wurtzite GaN [P63mc], Be on Ga's site next to a vacancy of N, net spin 1 μB at charge +1 and 0 μB at charge 0 by HISS (remark: one charge is never the lowest (negative U)) -> mass-weighted displacement ΔQ between charge states +1 and 0 3.69 amu^½ Å, largest shift in atomic position between the relaxed +1 and 0 charge states 0.24 Å
rutile SnO2 [P42/mnm], C on O's site, charge +3, spin 1/2, about C1 symmetry, nucleus: C with 2 O at 1.37 to 1.38 Å and 1 Sn at 2.18 Å, part of the defect and with the most spin by PBEsol on HSE06 geometries (remark: this charge is never the stable one; a lower, rearranged state exists) -> isotropic HFCC for ¹³C 72.3 MHz, ¹³C anisotropic hyperfine parameter b (A∥ = a + 2b) 41.9 MHz, integrated spin magnetization in the atom's Voronoi volume 0.409 electrons
IrF$_{6}$* on F-precovered Ir(211), 11.0 F nm⁻², lateral cell area: 1.09 nm² by optB88-vdW//rev-vdW-DF2 (remark: the same calculation in rev-vdW-DF2 missed its lab check on clean surfaces; the layer rearranges into a higher form than its reference, and a lower one may exist; an adsorbed state may be short-lived; it binds differently on the clean surface) -> change in E$_{ads}$ with respect to the pristine surface (positive = less strongly bound) 2.33 eV
an antiparallel bilayer of CdI2-type ZnBr2 on ZrS2 in AbC AcB stacking, sites lettered from the bottom, anions in capitals, strained to a common lattice by DFT (LDA) (remark: not checked against measurements) -> VBM energy with the top-side vacuum level set to zero -6.386 eV, CBM energy referenced to the top-surface vacuum level -5.373 eV
4H-silicon carbide [P6$_{3}$mc], Si-site Ge adjacent to C-site B, 4H polytype, charge 0, spin 1/2, on the hexagonal site of Si and the quasi-cubic site of C, about C1 symmetry, nucleus: B with 3 Si at 1.91 to 1.98 Å and 1 Ge at 2.01 Å, part of the defect and with the most spin by DD-PBE0 on HSE06 geometries -> isotropic component of the boron-11 hyperfine interaction 9.42 MHz, b(¹¹B) (A∥ = a + 2b) 20.4 MHz, ¹¹B nuclear quadrupole coupling eQV_zz/h 1.99 MHz, integrated spin magnetization in the atom's Voronoi volume 0.287 electrons
nonpolar o-phase (Pbcn) ZrO$_{2}$ (100) film with 6 layers of metal ions and vacuum on both sides, bare slab, lateral cell dimensions optimized, areas based on the original cut, indices in the 5.0 × 5.6 × 5.2 Å basis by r2SCAN+rVV10 (remark: not checked against measurements; the Pbcn crystal isn't quite a minimum; the film left that phase as it relaxed, and what it became depends on the search) -> vertical distance from cation layer 1 to cation layer 2, counted from the surface and averaged over the upper and lower faces 2.218 Å, vertical distance from cation layer 2 to cation layer 3, counted from the surface and averaged over the upper and lower faces 2.812 Å, vertical distance from cation layer 3 to cation layer 4, counted from the surface and averaged over the upper and lower faces 2.262 Å
non-crystalline In-Zn oxide of metal composition In:Zn = 1:1, Zn atom (bonded to 4 O; 3.73 Å from the defect) at an O vacancy (charge 0; the missing O was bonded to 1 In and 2 Zn; nearest metals Zn at 1.4 Å, Zn at 1.7 Å, In at 1.9 Å, Zn at 3.4 Å and Zn at 3.5 Å) by DFT-r2SCAN (remark: such values missed their lab check; a learned potential made the glass) -> ⁶⁷Zn NMR quadrupolar coupling parameter C_Q 22.9 MHz, EFG asymmetry parameter η 0.64
amorphous In-Ga-Zn-O (In:Ga:Zn = 1:3:6), O atom (bonded to 1 In and 2 Ga; 3.50 Å from the defect) at an O vacancy holding one H (charge -1; as H on metal; the missing O was bonded to 4 Zn; nearest metals Zn at 1.6 Å, Zn at 1.8 Å, Zn at 1.8 Å, Zn at 2.3 Å and Zn at 3.1 Å) by DFT-r2SCAN (remark: such values missed their lab check; a learned potential made the glass; metals trap two of the electrons, and in HSE06 such forms are almost never as stable as charge +1) -> C_Q(¹⁷O) 5.64 MHz, EFG asymmetry parameter η 0.37